First-principles data

Calculations on Sb on Zr's site in monoclinic ZrO2 (space group P21/c) (charge +1) with PBEsol yield a distance between Sb and its nearest O neighbour of 1.99 angstrom, a radial force constant of the shortest Sb–O pair of 9.6 eV/Å², a Sb–O distance to the 2nd nearest O atom of 2.00 angstrom, a k_stretch(Sb–O) for the 2nd closest O atom to Sb of 9.0 eV/Å², a Sb–O distance (3rd to 4th nearest O atoms) of 2.06 angstrom and a spring constant for stretching between antimony and the 3rd to 4th closest oxygen atoms of 6.2 eV/Å².
Calculations on a Sb-for-Ga substitution (Sb(Ga)) in beta-Ga₂O₃ (charge-neutral, on the Ga(oct) sublattice) with HSE06 yield a 5th to 6th shortest Sb–O interatomic distance of 2.36 angstrom and a radial spring constant between antimony and the 5th to 6th closest oxygen atoms of 1.2 eV/Å².
Calculations on Sb on Zn's site in ZnInGaO4 (space group R3m) (ordered model, charge +1) with HSE06 (remark: its small supercell probably lowers the symmetry) yield a 4th shortest Sb–O interatomic distance of 2.15 angstrom, a spring constant along the line from antimony to the 4th closest oxygen atom of 5.1 eV/Å², a 5th shortest Sb–O interatomic distance of 2.38 angstrom and a spring constant along the line from antimony to the 5th closest oxygen atom of -1.2 eV/Å².
Calculations on a Sb-for-Zn substitution (Sb(Zn)) in ZnO (q = +1) with HSE06 yield a distance between Sb and its nearest O neighbour of 2.02 angstrom, a radial force constant of the shortest Sb–O pair of 12.2 eV/Å², a distance from Sb to each of its 2nd to 3rd closest O neighbors of 2.09 angstrom, a radial force constant k_r between Sb and each of the 2nd to 3rd closest neighbouring O atoms of 7.6 eV/Å², a 4th shortest Sb–O interatomic distance of 2.15 angstrom and a spring constant along the line from antimony to the 4th closest oxygen atom of 5.2 eV/Å².